Simulation summary

Crystal	Space group	System	Method	Remark	Result	measured
intermetallic La$_4$Au$_2$Ag$_3$	No. 164	neutral Au-on-La antisite defect (7-fold site), 36 atoms per supercell, pure elements as reference	hybrid DFT (HSE06)	doubtful: it includes the strain energy of another functional's geometry	energy of formation 0.2 eV	-
titanium molybdenum tantalum sulfide TiMo$_2$TaS$_8$	No. 187	Se at the S position (site 1 of 4), Se doping level: 4.17%	hybrid DFT (HSE06)	-	density of states within about 0.4 eV of the Fermi energy 0.208 states/eV per atom	-
intermetallic MnCoNi$_2$	No. 139	(100) face, film thickness 6.9 Å	N12	-	calculated E$_g$ 0.0 eV	-
calcium nickel tungsten oxide Ca$_2$NiWO$_6$	No. 14	(010) face, film thickness 11.0 Å	hybrid DFT (HSE06)	-	mean nearest-neighbor separation 1.955 angstrom; geometric slab thickness excluding atomic radii 10.45 angstrom; minimum interatomic distance 1.790 angstrom	-
magnesium mercury zinc sulfide Mg$_2$HgZnS$_4$	No. 156	(11$\bar{2}$0) face, film thickness 4.0 Å	PBEsol+D3(BJ)	-	ionization potential 6.2 eV	-
theta-tantalum nitride	-	As at the N position, 1/18 substitution	DFT (PBEsol)	-	density of states within about 0.4 eV of the Fermi energy 0.065 states/eV per atom	-
SnZrCa$_2$P$_2$N$_2$	No. 10	-	DFT (PBEsol)	-	formation energy -0.7 eV per atom	-
In$_2$CdGeAs$_4$	No. 121	(100) face, film thickness 9.0 Å	PBEsol+D3	-	calculated minimum vertical band gap 0.540 eV	-
CsSiP$_2$O$_7$F	No. 4	-	N12-SX	-	calculated largest spacing between adjacent energy levels near the Fermi level 7.558 eV; calculated energy of the lowest unoccupied state relative to the highest occupied state 7.558 eV	-
Ga$_5$As$_3$Se$_3$	No. 25	-	PET-OMAD-S (machine-learned potential)	-	bulk elastic modulus 44 GPa	-
V$_4$GeSiN$_2$	No. 187	Ga at the Ge position, 1/4 substitution	DFT (r2SCAN)	-	lattice parameter a 2.943 angstrom; unit-cell edge length c 12.06 angstrom; mean dopant-site bond length (CN = 12) 2.798 angstrom; relative change in volume per atom -0.021 %	-
SnZnPSb	No. 24	Pb at the Sn position, 1/8 substitution	DFT (PBEsol)	-	substitution energy 0.6 eV	-
cubic tin dioxide	No. 205	Na at the Sn position, 1/8 substitution	DFT (r2SCAN)	-	calculated largest spacing between adjacent energy levels near the Fermi level 2.106 eV; calculated energy of the lowest unoccupied state relative to the highest occupied state 0.000 eV	undoped SnO2 (rutile, P42/mnm): band gap 3.5 eV
intermetallic HgBi$_2$	No. 164	(10$\bar{1}$0) face, film thickness 3.9 Å	DFT (r2SCAN)	-	E$_{vac}$ − E$_F$ 4.3 eV	-
scandium(III) sulfide	No. 15	Te at the S position (site 1 of 2), 1/30 substitution	hybrid DFT (HSE06)	-	lattice parameter a 6.554 angstrom; lattice constant b 10.99 angstrom; unit-cell edge length c 6.393 angstrom; mean dopant-site bond length (CN = 4) 2.785 angstrom; relative change in volume per atom 1.756 %	-
Sc8GeAs5	I-4	neutral Sc vacancy (site 2 of 2), 28-atom cell	r2SCAN+SOC	-	density of states within about 0.4 eV of the Fermi energy 0.748 states/eV per atom	-